Calculated properties

crystal & symmetry & method & mixing energy relative to CuHg$_2$GaS$_4$ and CuHg$_2$GaTe$_4$ in the I$\bar{4}$2m structure [meV atom⁻¹] \\
\hline
GaHg$_2$CuTe$_2$S$_2$ & C2, monoclinic & DFT-PBEsol & 18.36 \\